First-principles data

hexagonal Rh3Pt(0001) slab (P63/mmc, No. 194), 8.8 Å thick film; r2SCAN+SOC; vacuum work function: 5.38 eV
tetragonal ordered Hg0.5Zn0.5S (I-42d, No. 122); rMS-RPBEl; average electron effective mass: 0.10 m₀
hexagonal Ta2AgAl3 (P63/mmc, No. 194); SOGGA (remark: doubtful: it includes the strain energy of another functional's geometry); formation energy: -0.24 eV/atom
orthorhombic HfB(100) slab (Cmcm, No. 63), 10.5 Å thick film; r2SCAN+SOC; vacuum work function: 3.78 eV